Simulation summary

| formula | space group | functional | average volume per atom [Å³ per atom] |
|---|---|---|---|
| PdCoOTe | R3m | PBEsol | 16 |
| GeSc2Te4 | R3m | rev-vdW-DF2 | 29 |